Computed values

Formula; Symmetry; Theory; Result
Zr3As2Se4; Immm; r2SCAN+D4; volume 21 Å³ per atom
FeNi2Au; P4/mmm; r2SCAN; "density 12.09 g/cm³; energy above competing phases 111 meV/atom; cohesive energy 4.33 eV/atom; states at Fermi level 0.61 per eV per atom"
PbWS4; I41/a; r2SCAN; electronic permittivity by r2SCAN 9.92
ordered MgTe0.5Se0.5; P-4m2; r2SCAN+rVV10; "shear modulus 15 GPa; Young's modulus 40 GPa"
Mg2TiNbO5N; P1; r2SCAN; bulk modulus 170 GPa
Ga3RhO6; R3; HSE06; calculated band gap 3.8 eV
Nb4Cr3Cu3; Cm; r2SCAN; formation energy 0.1 eV per atom
YNi2F7; P212121; r2SCAN+U; volume 12 Å³ per atom
SrLa2Al2TiO9; I4/mmm; HSE06; "calculated least direct gap 4.53 eV; density 6.08 g/cm³; energy above competing phases 11 meV/atom"
KBa4Bi3O; I4/mcm; G0W0 with spin-orbit coupling; calculated band gap 1.4 eV
Ni2Cu; P-3m1; r2SCAN; "largest atomic moment 0.70 μB; magnetisation 0.46 T; size of the spin polarisation at Fermi level 73 %; lead of parallel spins over the best other order 5 meV per magnetic atom"
La5Ti4OsO18; R3; r2SCAN+U; formation energy -3.3 eV per atom